{"compound": "monoclinic Ga2In3Mg4", "space_group": "C2/m", "system": "(100) surface, 9.2 Å thin film", "method": "HSE", "remark": "doubtful: it includes the strain energy of another functional's geometry", "γ_surf [J m-2]": 0.60}